{"compound": "MoTiC2", "space_group": "P63/mmc", "method": "r2SCAN", "V/N [A^3/atom]": 10.2}